Calculated properties

## Hf2Zr3Se4Te6 (space group Cm)
r²SCAN+D3(BJ) results
unit-cell parameter a: 24.20 Å
lattice parameter b: 3.889 Å
lattice parameter c: 9.454 Å
volumetric mass density: 6.549 g/cc
mean nearest-neighbor separation: 2.755 Å
conventional unit cell angle β: 102.6 °

## rubidium aluminate (RbAlO2) (space group I-42d), (110) facet, 4.0 Å thin film
r2SCAN meta-GGA results
ionisation energy: 4.65 eV